Computed values

(001) YbAuIn2 surface (space group Cmcm, no. 63), film thickness 15.0 Å; r2SCAN; work function 4.1 eV
NbV2W3Mo6 (space group Cmmm), (010) surface, 14.0 Å film; r2SCAN+SOC; work function 4.2 eV
(100) Ca3Ag2Zn surface (space group Cmmm, no. 65), film thickness 5.1 Å; PBEsol; work function 2.7 eV
SrCaAuAl (space group Amm2), (110) surface, 6.2 Å film; r2SCAN+D3(BJ)+SOC; work function 3.1 eV
(101) Sr2YCu3O6 surface (space group P4/mmm, no. 123), film thickness 7.1 Å; PBEsol; work function 3.5 eV
vanadium aluminum carbide (V2AlC), slab cut parallel to the (11-20) plane, thickness t ≈ 7 Å (ordered-cell indices); r2SCAN; work function 3.7 eV
(001) Ti4CSb2 surface (space group I4/mmm, no. 139), film thickness 7.0 Å; HSE06; work function 3.6 eV
(001) SrPt4Ga2 surface (space group P42/mnm, no. 136), film thickness 4.0 Å; PBEsol; work function 4.0 eV
(010) Sr2Bi2O2Te3 surface (space group C2/m, no. 12), film thickness 6.4 Å; vdW-DF2; work function 4.3 eV
(100) LaGa3Al surface (space group I4mm, no. 107), film thickness 11.2 Å; LDA; work function 4.0 eV
HfPt3Pd4 (space group Immm), (010) surface, 9.9 Å film; r2SCAN; work function 4.9 eV
(110) RhAuGa3 surface (space group C2/m, no. 12), film thickness 8.7 Å; HSE06; work function 4.6 eV
(100) Mg4Bi2N surface (space group I4/mmm, no. 139), film thickness 6.5 Å; PBEsol; work function 4.1 eV
(11-20) Zr2GaC surface (space group R3m, no. 160), film thickness 6.6 Å; HSE06; work function 2.6 eV
(311) L12-ordered Fe3Pt surface, film thickness 5.5 Å; r2SCAN+rVV10; work function 4.4 eV
ScZr2Zn6, slab cut parallel to the (10-10) plane, film thickness ca. 13 Å, Miller–Bravais indices {11-20} in the underlying hexagonal lattice; LDA; work function 4.6 eV
(010) Au3GaSn surface (space group P21/m, no. 11), film thickness 8.4 Å; HSE06; work function 4.6 eV
Co2PdNi2, slab cut parallel to the (10-11) plane, thickness t ≈ 9 Å (ordered-cell indices); AM05; work function 4.4 eV
(110) RuCoGaGe surface (space group F-43m, no. 216), film thickness 4.2 Å; HSEsol; work function 4.8 eV
LaNi3Zn2, slab cut parallel to the (110) plane, thickness t ≈ 12 Å (ordered-cell indices); PBEsol; work function 3.7 eV
cobalt monoboride (CoB) (space group Pnma, no. 62), (110) surface plane, film thickness 5.2 Å; r2SCAN; work function 5.2 eV
Mg2Sc2Zr, slab cut parallel to the (001) plane, thickness t ≈ 11 Å (ordered-cell indices); rev-vdW-DF2; work function 3.2 eV
LaCoPdP2, slab cut parallel to the (110) plane, film thickness ca. 8 Å, Miller indices {100} in the underlying tetragonal lattice, Ni substitution at the outermost Co positions; HISS; work function 4.1 eV
NbRh, slab cut parallel to the (101) plane, about 11 Å thick, with vanadium in place of the outermost niobium; HSE06 (remark: doubtful: the cells may differ in a second way, such as a distortion that only some of them made, so their differences needn't come from the stated change); work function 4.1 eV
(101) Mg2Pt surface (space group I4/mcm, no. 140), film thickness 18.9 Å; HSE06; work function 3.9 eV
(001) Hf2Zr2C3 surface (space group P-1, no. 2), film thickness 16.8 Å; r2SCAN; work function 3.1 eV
Nb3MoRu2, slab cut parallel to the (010) plane, slab thickness ca. 13 Å, Miller indices {110} in the underlying cubic lattice, Rh substitution at the outermost Ru positions; HISS; work function 4.6 eV
(11-20) ordered Hf0.5Ti0.5VN2 surface (space group R3m, no. 160), film thickness 4.5 Å; MGGAC; work function 3.5 eV
(010) ScAu5 surface (space group C2/m, no. 12), film thickness 8.1 Å; MS1; work function 4.5 eV
Zr2Te (space group C2/m), (100) surface, 15.2 Å film; r2SCAN+D3(BJ); work function 4.0 eV
(111) Ca6Sn2O surface (space group Fm-3m, no. 225), film thickness 5.6 Å; r2SCAN; work function 3.3 eV
VMoNbS6, neutral S-site vacancy (v_{S}) (next to 1 Nb and 2 V) in a sheet, periodic cell with 27 atoms; PBEsol; work function 5.6 eV